Calculated properties

[r²SCAN-D4//ωB97X-D3(BJ)] gaseous BF2Cl, name: chlorodifluoroborane: adiabatic IE = 12.36 eV
[a mean-field microkinetic model on optB88-vdW//rev-vdW-DF2 (worse than guessing on published processes)] thermal ALD of CoSi2 on Si-terminated CoSi2(111) from Co(Me-amd)2, then Si2H6, doses: 10 Pa for 2 s then 100 Pa for 10 s, with 5 s purges, Me-amd: N,N'-dimethylacetamidinate (remark: this model missed its lab check; growth from the precursor alone may be false; the precursor already loosens a ligand as it lands; the model has no sink for the precursor's carbon, so any that stays limits growth; self-limited growth; the amount may depend on the film's assumed reach): net growth per cycle of cobalt at a deposition temperature of 300 °C = 24 atoms/nm², net growth per cycle of silicon at a deposition temperature of 300 °C = 49 atoms/nm²
[r²SCAN+rVV10] 6-cation-layer unsupported (001) slab of anatase TiO₂ (space group I41/amd), 2×2 cell, with 3 × (O replaced by 2 F) on each face per 57 Å² cell (remark: not checked against measurements): mean cation–anion bond length in cation layer 1 (numbered from the surface, average of the two faces) = 1.880 Å, mean cation–anion bond length in cation layer 2 (numbered from the surface, average of the two faces) = 1.945 Å, mean cation–anion bond length in cation layer 3 (numbered from the surface, average of the two faces) = 1.944 Å
[ωB97M-V//r²SCAN+rVV10] AlCl₃ on the fully Si–H terminated Si(111) surface, molecular adsorption, coverage 0.87 nm⁻² (remark: not checked against measurements): E(adsorbate/surface) − E(surface) − ½E(Al₂Cl₆) = 0.04 eV
[r2SCAN meta-GGA] cubic nickel disilicide (Fm3̄m, #225), unsupported 1.24-nm-thick nanosheet with (111) faces, made, atomic layers: 12, termination: Si on Ni (both surfaces), as-cut outer layer spacing: 0.78 Å, adsorbate: F (ordered, top surface), coverage: 8 atoms/nm², temperature: 300 K, current direction: [101̄] (remark: not checked against measurements): ballistic conductance per unit width at E − E_F = -0.2 eV = 7.62 G₀/nm, ballistic conductance per unit width at E − E_F = -0.1 eV = 7.32 G₀/nm, ballistic conductance per unit width at E − E_F = +0.1 eV = 7.04 G₀/nm, ballistic conductance per unit width at E − E_F = +0.2 eV = 8.28 G₀/nm
[r²SCAN + Boltzmann transport with a constant mean free path] rutile platinum(IV) oxide (P4₂/mnm, #136), r2SCAN-relaxed structure (remark: not checked against measurements; it has a gap, or nearly one, in some functional, so may be no metal; the lattice has imaginary phonons at 295 K in one or more functionals): transverse orbital magnetoresistance ratio averaged over three axes for field times mean free path of 100 T nm = 1.0 %, transverse orbital magnetoresistance ratio averaged over three axes for field times mean free path of 1000 T nm = 41 %, orbital contribution to the longitudinal magnetoresistance at Bλ = 100 T nm, averaged over x, y and z = 0.48 %, orbital contribution to the longitudinal magnetoresistance at Bλ = 1000 T nm, averaged over x, y and z = 16 %
[PBE0-D3(BJ)] gaseous BCpMe2: permanent electric dipole moment = 0.42 D, ε_HOMO = -6.46 eV, calculated HOMO–LUMO gap = 5.52 eV, ZPVE = 422.1 kJ/mol, entropy at 298 K and standard pressure = 382 J/(mol K), harmonic vibrational frequency of the most intense IR band = 1126 cm^-1
[scalar-relativistic ωB97M-V] Si–I pair (neutral atoms, isolated), vs. E_cm, classical scattering on the repulsive part of V(r), lowest state found (remark: not checked against measurements): momentum-transfer cross section at 100 eV = 4.39 Å², momentum-transfer cross section at 300 eV = 2.52 Å², momentum-transfer cross section at 1000 eV = 1.28 Å², momentum-transfer cross section at 3000 eV = 0.603 Å²
[ωB97M-V//ωB97X-D3(BJ)] gaseous Mo(cod)(CO)4, name: tetracarbonyl(1,5-cyclooctadiene)molybdenum: ΔE for cation relaxation from the neutral equilibrium structure = -0.31 eV
[ωB97X-D3(BJ)] gaseous BCl2(SMe)⁺, doublet, cation of: dichloro(methanethiolato)borane: center–ligand internuclear distance R(B–Cl) = 1.699 Å, r(B-S) = 1.906 Å, bond angle ∠(Cl–B–Cl) = 129 degrees, θ(Cl–B–S) = 115 degrees
[PBEsol ΔSCF on r²SCAN+rVV10 geometries] low-cristobalite SiO₂ (101) facet terminated by single silanols at 4.9/nm², surface Si atom (bonded to 3 O, and to F of the adsorbate; 1.4 Å below the adsorbate-free surface's top heavy atom) beside reacted F2 (split into F (on Si) and FHO (with OH from the slab, with no bond to the surface)), θ = 0.61 nm⁻² (remark: its lab check passed, but had no case like this; other products may be lower): Si 2p3/2 BE (vs. E_vac of the adsorbate-free surface, one-point calibration to experiment) = 108.81 eV, Si 2p3/2 binding energy shift relative to the substrate peak = 0.41 eV
[transition-state theory on HSE06-D3(BJ)//r²SCAN+rVV10] H-covered Ge(001)-2×1, reaction H* + H* → H2(g) (recombinative desorption) at the two atoms of one dimer (Ge-H and Sn-H), 2.56 nm² cell (remark: r2SCAN+rVV10 missed its lab check on barriers; a higher saddle may lie on the way; the surface rearranged as it relaxed): decadic logarithm of the kinetic constant for passing over the barrier, k in s⁻¹, at 300 °C = -2.2, decadic logarithm of the kinetic constant for passing over the barrier, k in s⁻¹, at 400 °C = 0.1, decadic logarithm of the kinetic constant for passing over the barrier, k in s⁻¹, at 500 °C = 1.9
[HSE06 on r²SCAN geometries] InGaZnO₄ in a low-density amorphous state at 5.53 g/cm³, O atom (bonded to 1 In, 1 Ga and 1 Zn; 2.70 Å from the defect) at an O vacancy (charge +2; the missing O was bonded to 2 In, 1 Ga and 1 Zn; nearest metals Ga at 2.2 Å, In at 2.3 Å, In at 2.6 Å, Zn at 3.7 Å and Zn at 3.7 Å) (remark: such values missed their lab check; a learned potential made the glass; includes a lasting rearrangement of the glass): ¹⁷O NMR quadrupolar coupling parameter C_Q = 5.70 MHz
[transition-state theory on r²SCAN+rVV10] W(110)-(2×1)-O (0.5 ML, threefold hollow sites), reaction HfCl4 → HfCl3* + Cl*, 1.13 nm² slab cell, gas phase at 10 Pa (remark: this method missed its lab check on sticking probabilities; no saddle was found): log₁₀ of the forward reaction rate per surface site (s⁻¹) at 250 °C, back reaction ignored = 4.1
[r2SCAN meta-GGA] amorphous In-Ga-Zn-O (In:Ga:Zn = 2:1:3), Zn atom (bonded to 4 O; 3.50 Å from the defect) (the higher in shift of 2 such) at interstitial H (charge -1; as H on metal; nearest metals In at 1.8 Å, In at 2.5 Å, In at 2.9 Å, In at 3.2 Å and Zn at 3.3 Å) (remark: not checked against measurements; a learned potential made the glass; usually not the lowest form at this charge; without the cell's charged background, about 0.2 eV higher per unit of positive charge; with the core hole its sign may differ): initial-state Zn 1s core-level binding energy shift relative to the Zn average in the defect-free film = 0.14 eV, Zn 1s binding energy shift in the initial-state approximation, relative to the same atom without the defect = 0.01 eV
[r²SCAN on r²SCAN+rVV10 geometries] unsupported (100) nanosheet comprising 6 cationic layers of orthorhombic Pca21-HfO₂, 25 Å² surface cell with 2 O chemisorbed on each side in a peroxide configuration, polar along [001] (remark: not checked against measurements): surface energy per unit area (mean of both faces, relative to the crystal and free O2 at 0 K) = 2.23 J/m2, excess energy over the bulk monoclinic (P21/c) polymorph and free O₂ molecules at 0 K = 648.5 meV per cation, bulk energy of the parent phase with respect to monoclinic P21/c bulk = 61.7 meV per cation, oxygen adsorption energy E_ads per adatom in the peroxo configuration, with respect to the clean film and O₂ (exothermic if negative) = 0.419 eV, unsigned vacuum potential jump ΔV_vac between opposite faces = 0.00 eV
[transition-state theory on r²SCAN+rVV10] bare Cu(111), reaction Hf(NO3)4 → HfN4O12* (with its ring open) at a full inhibitor layer of acetylacetone (enol) (bound by Hacac → C5H7O2* + ½ H2; 2.7 per nm²), less one molecule per cell,, 1.48 nm² cell, gas at 10 Pa (remark: not checked against measurements; an upper limit; with estimated vibrations): log10 of the site-normalised net rate (s⁻¹) at 150 °C, parallel reactions not considered = 4.1, log10 of the site-normalised net rate (s⁻¹) at 250 °C, parallel reactions not considered = 4.0, log10 of the site-normalised net rate (s⁻¹) at 350 °C, parallel reactions not considered = 4.0
[PBEsol + Boltzmann transport with a constant mean free path] Bi2Te3-type diindium tritelluride (R3̄m, #166), r2SCAN-relaxed structure (remark: not checked against measurements; without dispersion, so weakly bound layers or chains may lie too far apart): transverse orbital magnetoresistance ratio averaged over three axes for field times mean free path of 100 T nm = 1.2 %, transverse orbital magnetoresistance ratio averaged over three axes for field times mean free path of 1000 T nm = 60 %, orbital contribution to the longitudinal magnetoresistance at Bλ = 100 T nm, averaged over x, y and z = 0.43 %, orbital contribution to the longitudinal magnetoresistance at Bλ = 1000 T nm, averaged over x, y and z = 13 %
[optB88-vdW//rev-vdW-DF2] the reaction cyclo[CH2CH2CH2CH2CH2CH2CHCH]* → cyclo[CH2CH2CH2CHCH2CH2CHCH]* + H* on Si-terminated PtSi(011) (axes b < a < c) (remark: not checked against measurements): reaction energy E_rxn, non-interacting separate adsorbates = -0.17 eV
[RPBE on rev-vdW-DF2 geometries] one Fe atom on a free-standing 1H-TaS₂ sheet with an O impurity on one S site of the upper surface (remark: the same calculation in r2SCAN+rVV10 missed its lab check; the path crosses beside the opening): ΔE_TS for atom permeation, referenced to the gas-phase atom = -1.05 eV, saddle-point energy for permeation through the sheet, relative to an adatom on the pristine sheet = 2.50 eV
[PBEsol on HSE06 geometries] α-aluminium oxide, germanium replacing aluminum paired with an aluminum vacancy (GeAl–VAl), charge 0, spin 1, about C1 symmetry, nucleus: Ge with 6 O at 1.84 to 1.95 Å, part of the defect, 3.81 Å from the atom with the most spin (remark: the ground state is unsure): germanium-73 quadrupole coupling constant (QCC) = -6.80 MHz, spin density integrated over the atom's Voronoi cell = 0.000 electrons
[LAK on r²SCAN geometries] Te-doped Si (Fd-3m, 3.12 at.% substitutional Te, 1.5×10²¹ cm⁻³), periodic neutral impurities, r2SCAN lattice of the undoped host, spin-orbit coupling neglected (remark: the same calculation in HSE06 missed its lab check): height of the Fermi level above the valence band top = 1.475 eV
[r²SCAN+rVV10//rev-vdW-DF2] RhCl(PF₃)* fragmentation step giving RhCl* + PF₃* on an Rh(111) slab (remark: the same calculation in rev-vdW-DF2 missed its lab check; the slab's lower magnetic state isn't used): activation barrier relative to the adsorbed reactant = 0.50 eV
[HSE06 hybrid DFT] interstitial O near the interface of Al2O3 on GaN(0001), 3.1 Å into the amorphous Al2O3 from interface 1, the Ga face, (0001), of GaN against Al2O3, bonded to 2 Al + 1 O at charge 0, bonded to 3 Al at charge -2 (remark: one site in one model; this method missed its lab check): effective correlation energy U_eff at charge state -1 = -0.50 eV
[DD-RSH-CAM] zinc-blende gallium(III) arsenide (F4̄3m, #216), oxygen replacing arsenic (OAs) (remark: spin-orbit coupling matters here, and is left out; a charge may not be stable; this method missed its lab check): E(+/0) - E_VBM = 0.94 eV, donor ionization energy (+/0) = 0.63 eV, acceptor ionization energy (0/-) = 0.96 eV, E_CBM - E(0/-) = 0.61 eV [measured: GaAs (F-43m): defect level below the conduction band = 1.2 eV (for O, deep donor, one of two levels), defect level below the conduction band = 0.14 eV (for O, donor, shallower of two oxygen levels), defect level below the conduction band = 0.825 eV (for O, deep acceptor, O on As site (EL-0))]
[r2SCAN meta-GGA] H at the Σ3 (112)[11̄0] twin (coherent, symmetric tilt) in bcc Mo, solute in interstitial positions, 1.37 per nm² of boundary area: nearest-neighbor H-Mo distance (shortest) = 1.96 Å, Bader-analysis charge state of the hydrogen solute (negative = electrons gained) = -0.49 e, change in grain boundary normal expansion with respect to the clean boundary = 0.02 Å
[PBE0-D3(BJ)//ωB97X-D3(BJ)] gas-phase ion-pair formation e⁻ + GaMe3 → GaMe2⁺ + CH3⁻ + e⁻ (remark: not checked against measurements): thermodynamic threshold energy at 0 K = 9.11 eV
[optB88-vdW//rev-vdW-DF2] HF on Co(0001) (remark: the same calculation in rev-vdW-DF2 missed its lab check): adsorption energy E_ads (negative = bound) = -0.19 eV
[r²SCAN ΔSCF on r²SCAN+rVV10 geometries] clean β-Si₃N₄(0001) surface, C atom (in CH3O; bonded to 3 H and O) of reacted MeOH (split into CH3O (on Si) and H (on N)), θ = 0.67 nm⁻² (remark: its lab check passed, but had no case like this; the surface is metastable, as it has a lower form; other products may be lower): C 1s BE (vs. E_vac of the adsorbate-free surface, one-point calibration to experiment) = 291.38 eV
[r²SCAN+rVV10] a free-standing (01-12) film of 14 cation layers cut from α (corundum, R-3c) Ga2O3, indexed on a 5.0 × 5.0 × 13.4 Å cell, bare (remark: not checked against measurements): layer-averaged cation Bader charge (cation layer 7 from the surface, mean of top and bottom) = 1.98 e
[r²SCAN+rVV10] Al-substituted anatase TiO₂ with 2 Al on the Ti sublattice and 1 vacancy on the O sublattice per 16 f.u., minimum-energy configuration among those examined, no residual stress, sp. gr. P2/m (remark: not checked against measurements; its symmetry isn't settled): Al effective coordination number = 5, largest aluminum shift from the ideal position = 0.33 Å, largest oxygen shift from the ideal position = 1.21 Å
[rev-vdW-DF2] Ru(cymene)(tmm) adsorbed on Ru(0001) precovered with 7.5 O per nm², 1.59 nm² cell, cymene: p-cymene, tmm: trimethylenemethane (remark: this method missed its lab check on clean surfaces): adsorption energy E_ads (negative = bound) = -1.58 eV, weakening of adsorption relative to the clean surface (positive if weaker) = 0.22 eV